Calculated properties

germanium (100)-(2×1) whose dimers each hold one SH and one hydrogen, with all SH on the same side of the row, etch step (*Ge)2(*GeH)Ge(SH) + H2O(g) + H2O(g) → (*Ge)(*GeH)Ge(OH)(SH) + *GeH + H2O(g) (H2O breaking the Ge-Ge back bond, with a second H2O as the proton's relay), site Ge starting with bonds to S at 2.26 Å and to Ge at 2.45, 2.46, 2.50 Å, 1.28 nm² cell by transition-state theory on HSE06-D3(BJ)//r²SCAN+rVV10 (remark: r2SCAN+rVV10 missed its lab check on barriers) → log10 of the first-order rate constant in s⁻¹ for reaction of the adsorbed reactant at 25 °C -24.0, log10 of the first-order rate constant in s⁻¹ for reaction of the adsorbed reactant at 250 °C -8.9, log10 of the first-order rate constant in s⁻¹ for reaction of the adsorbed reactant at 600 °C -0.8
O replacing As near the interface of Al$_2$O$_3$ on As-terminated In$_{0.5}$Ga$_{0.5}$As(001), 9.4 Å into the In0.5Ga0.5As from interface 2, the lower As-terminated (001) face of In0.5Ga0.5As against Al2O3, at a site bonded to 2 Ga + 2 In by HISS (remark: one site in one model; the same calculation in HSE06 missed its lab check) → spacing of the (q/q−1) and (q+1/q) charge transition levels, U_eff = ε(q/q−1) − ε(q+1/q), at q = 0 -0.27 eV
the aqueous cleavage of the Zr-N bond of Zr(OH)3-NHZr(OH)3 (a cluster model of the oxidised surface of a nitride of Zr) by water, 3 further explicit waters, in pure water, hydrolysis by PBE0-D3(BJ)/SMD//B3LYP-D4 (remark: this method missed its lab check; the change with temperature is unreliable; rough, as its top isn't a saddle; the metal has fewer neighbors than in many solids, so may react far more easily than its film; the metal may hold too few waters; ωB97M-V's barriers on metals are below measured ones; forms with a further bridge, which can be much lower, were left out) → log10(k$_{Eyring}$/s⁻¹) per bond at 80 °C in pure water 6.0, log10(k$_{Eyring}$/s⁻¹) per bond at 160 °C in pure water 7.1
non-crystalline In–Ga–Zn oxide with [In]:[Ga]:[Zn] = 3:2:1, O atom (of a hydroxyl; neighbours Ga at 1.99 Å (which has 5 O), Ga at 2.04 Å (6 O); H at 0.984 Å; 0.98 Å from the defect) at interstitial H (charge -1; as a hydroxyl; nearest metals Zn at 2.4 Å, Ga at 2.4 Å, Ga at 2.5 Å, Ga at 2.7 Å and In at 2.9 Å) by HSE06 ΔSCF on r²SCAN geometries (remark: a learned potential made the glass; metals trap two of the electrons, and in HSE06 such forms are almost never as stable as charge +1; includes a lasting rearrangement of the glass; without the cell's charged background, about 0.2 eV higher per unit of positive charge) → O 1s binding energy relative to the average for oxygen in the defect-free film 0.39 eV
amorphous In-Zn oxide (In:Zn = 1:5), O atom (bonded to 4 Zn; 3.62 Å from the defect) at interstitial H (charge -1; as a hydroxyl; nearest metals Zn at 2.4 Å, Zn at 2.4 Å, Zn at 2.7 Å, Zn at 2.7 Å and Zn at 3.0 Å) by r2SCAN (remark: such values missed their lab check; a learned potential made the glass; it may ionize in a larger cell; metals trap two of the electrons, and in HSE06 such forms are almost never as stable as charge +1; includes a lasting rearrangement of the glass) → ¹⁷O C_Q -1.56 MHz, quadrupolar asymmetry parameter η$_Q$ 0.84
monoclinic HfO2, Tc on Hf's site, charge -1, spin 1, about C1 symmetry, nucleus: O with 3 Hf at 2.08 to 2.13 Å, 2.66 Å from the atom with the most spin by PBEsol on HSE06 geometries → isotropic hyperfine parameter a for ¹⁷O -14.8 MHz, anisotropic ¹⁷O hyperfine coupling constant b (A∥ = a + 2b) -3.34 MHz, ¹⁷O quadrupole coupling constant 1.20 MHz, Voronoi atomic spin population ρ 0.053 electrons
clean Mo(110) surface, band of the wag of CH2 bonded to C and three Mo (one mode per cell) at the reacting site before the step Et* + H* → C2H6 (earlier: C2H6 dissociates at a bond to H), 1.1 nm² surface cell by PBEsol (remark: such values missed their lab check in r2SCAN+rVV10) → harm. freq. 1137 cm-1
bare, distorted (100) surface of cubic TaN, F atom (bonded to Ta of the surface) of reacted CF3 (split into CF2 (on Ta) and F (on Ta)), adsorbate coverage of 0.65 per nm² by RPBE ΔSCF on r²SCAN+rVV10 geometries (remark: not checked against measurements; the thin slab distorts; the surface is metastable, as it has a lower form; the slab is probably too thin, so it may be 0.4 eV off; other products may be lower) → F 1s binding energy shift relative to F bonded to H in gas-phase HF (work function of the adsorbate-free surface added) -6.91 eV
non-crystalline In–Ga–Zn oxide with [In]:[Ga]:[Zn] = 2:3:1, Ga atom (bonded to 4 O at 1.80 to 1.86 Å) (the higher in coupling of 2 such), pristine structure from quench run 7 by HSE06 on r²SCAN geometries (remark: such values missed their lab check; a learned potential made the glass) → ⁷¹Ga NMR quadrupolar coupling parameter C_Q 19.4 MHz
non-crystalline In–Ga–Zn oxide with [In]:[Ga]:[Zn] = 2:1:1, O atom (bonded to 2 In and 1 Ga; 3.85 Å from the defect) at an O vacancy holding one H (charge -1; as H on metal; the missing O was bonded to 1 In, 1 Ga and 1 Zn; nearest metals Zn at 1.5 Å, Ga at 1.8 Å, In at 2.0 Å, Ga at 2.7 Å and Zn at 3.5 Å) by LAK on r²SCAN geometries (remark: such values missed their lab check; a learned potential made the glass; the structure isn't a minimum in HSE06; it may ionize in a larger cell; metals trap two of the electrons, and in HSE06 such forms are almost never as stable as charge +1) → ¹⁷O C_Q -4.71 MHz
bare Pt(111) surface, ordered monolayer of the phosphonic acid C10H6F17O3P (R-PO(OH)2 → RPO3H* + ½ H2, R = 1H,1H,2H,2H-perfluorodecyl), coverage 3 molecules nm⁻², 1 per surface cell by r²SCAN+rVV10 on rev-vdW-DF2 geometries (remark: this kind of calculation missed its lab check; such changes were mostly too negative) → work function change upon coating -0.11 eV
gas-phase dissociative ionization e⁻ + BMe2(CH2tBu) → BMe(CH2tBu)⁺ + CH3 + 2 e⁻ by CCSD(T)//ωB97X-D3(BJ) (remark: not checked against measurements) → thermodynamic threshold energy at 0 K 10.10 eV
P6₃mc phase of ZnO with 1.39% of its oxygen atoms replaced by hydrogen (5.9×10²⁰ cm⁻³), neutral dopants in a periodic supercell, undoped r2SCAN lattice parameters, without SOC by LAK on r²SCAN geometries (remark: not checked against measurements) → impurity potential seen by electrons 0.54 eV from E$_C$ at a crystal momentum transfer of 0.40 Å⁻¹ (rms matrix element × V$_{cell}$) 120 eV Å³
gaseous Sn(NH2)3, name: triamidotin by G0W0@ωB97X-D3(BJ)//ωB97X-D3(BJ) (remark: not checked against measurements) → binding energy of occupied level 1, counted from the highest, with levels of like energy grouped 7.7 eV, binding energy of occupied level 2, counted from the highest, with levels of like energy grouped 9.3 eV, binding energy of occupied level 3, counted from the highest, with levels of like energy grouped 10.0 eV, binding energy of occupied level 4, counted from the highest, with levels of like energy grouped 10.2 eV, binding energy of occupied level 5, counted from the highest, with levels of like energy grouped 10.9 eV, binding energy of occupied level 6, counted from the highest, with levels of like energy grouped 12.6 eV
amorphous In-Zn-O with In:Zn = 2:1, H atom (neighbours Zn at 1.59 Å (which has 4 O), Zn at 2.25 Å (5 O); nearest O at 2.67 and 2.73 Å) at interstitial H (charge -1; as H on metal; nearest metals Zn at 1.6 Å, Zn at 2.2 Å, Zn at 2.7 Å, In at 2.8 Å and Zn at 3.0 Å) by LAK on r²SCAN geometries (remark: such values missed their lab check, which had only other elements; a learned potential made the glass; usually not the lowest form at this charge; includes a lasting rearrangement of the glass) → C_Q (e²qQ/h) of ²H 0.063 MHz, quadrupolar asymmetry parameter η$_Q$ 0.06
Pca2₁ HfO$_2$ with 6.25% Mg on cation sites, compensated by vacancies on 3.12% of O sites, (001) thin film under -2% biaxial strain, one quasirandom Hf$_{30}$Mg$_2$O$_{62}$ supercell by PBEsol (remark: not checked against measurements) → lattice parameter a 5.099 Å, unit-cell edge b 4.923 Å, cell parameter c 5.124 Å
α-quartz SiO2 in P3221, P on Si's site next to P on Si's site, net spin 1 μB at charge +1 and 0 μB at charge 0 by HISS (remark: one charge is never the lowest (negative U); one vibration describes it poorly; such barriers missed their lab check, and real ones can be far lower) → E$_b$,n (classical, CC diagram, q = +1 before capture) 0.45 eV, Marcus barrier for conduction-band electron capture by the +1 charge state 0.46 eV, classical hole trapping barrier from configuration-coordinate potential energy curves, defect charge 0 before capture 1.18 eV, Marcus barrier for hole capture in charge state 0 0.40 eV
β-Si$_3$N$_4$, nearest-neighbor H$_{i}$–Va$_{Si}$ pair, M$_{tot}$ = 0 μ_B at q = -1, M$_{tot}$ = 1 μ_B at q = -2, metastable state at q = -2 by HSE06 (remark: a lower electronic state was found; one charge is never the lowest (negative U); one vibration describes it poorly; such barriers missed their lab check, and real ones can be far lower) → classical hole trapping barrier from configuration-coordinate potential energy curves, defect charge -2 before capture 0.03 eV, Marcus barrier for hole capture in charge state -2 0.00 eV
H_i near the a-HfO$_2$/1L-WS$_2$ interface, site 0.4 Å deep in the WS$_2$ monolayer from interface 2, bound to 1 O (charge +1) or to 1 Hf (charge -1) by HSE06+D3(BJ) (remark: one site in one model; one charge is only metastable; this method missed its lab check; includes rebonding) → vertical 0 → +1 transition level above the valence band maximum of monolayer WS$_2$ 0.65 eV, Franck-Condon shift in the final state of the 0 → +1 charge transition 3.53 eV, configuration coordinate displacement ΔQ for the +1/0 transition 8.1 amu^½ Å
gas-phase dissociative ionization e⁻ + BMe2(dmae) → BMe2 + dmae⁺ (rearranged) + 2 e⁻, dmae: 2-dimethylaminoethoxo by B2GP-PLYP-D3(BJ)//ωB97X-D3(BJ) (remark: not checked against measurements) → thermodynamic threshold energy at 0 K 10.50 eV
S in place of one Co atom 4.1 Å below the Al/Co-terminated CoAl(110) surface by RPBE on rescaled rev-vdW-DF2 geometries (remark: the same calculation in rev-vdW-DF2 missed its lab check on pure metals) → substitutional formation energy (S from H$_2$S(g) − H$_2$(g), Co to ferromagnetic solid Co) 3.15 eV
amorphous Ga-Zn-O with Ga:Zn = 1:1, Ga atom (bonded to 4 O at 1.84 to 1.88 Å), pristine structure from quench run 4 by r2SCAN (remark: such values missed their lab check; a learned potential made the glass) → ⁷¹Ga NMR quadrupolar coupling parameter C_Q 14.8 MHz, quadrupolar asymmetry parameter η$_Q$ 0.32
Ru_2 cluster supported on a MoTe$_2$ monolayer, lowest-energy structure lying parallel to the surface by r²SCAN+rVV10 (remark: the flat form isn't level) → shortest intracluster Ru–Ru distance 2.35 Å, d$_{min}$ to surface Te 2.48 Å, net Bader charge of the cluster 0.00 e, Hirshfeld net spin population N↑ − N↓ of the cluster 3.4 Bohr magnetons, cluster–substrate binding energy excluding the relaxation of the detached cluster (positive = bound) 3.14 eV
intermediate in the aqueous cleavage of the Ge-Ge bond of GeH(OH)2-GeH3 (a cluster model of germanium) by F⁻ with NH4⁺, 3 further explicit waters, etchant at 1 mol/L, its parts already together, direct path with no adduct; at this point: with the bond broken and a new group on the center by ωB97M-V/SMD//B3LYP-D4 → q$_{IAO}$(central Ge) 1.55 e, IAO charge q(Ge) of the leaving atom -0.38 e, bond order (Wiberg) of the new Ge–F linkage 0.61